First-principles data

monoclinic C4HN5 [#14]; r²SCAN+D3(BJ); enthalpy of formation: 0.3 eV/atom